Task: estimate the r²SCAN result for Ta substituting for Ba (TaBa) in rhombohedral barium titanate.
Answer: net atomic charge of Ta from Bader analysis, defect charge state +3 2.96 e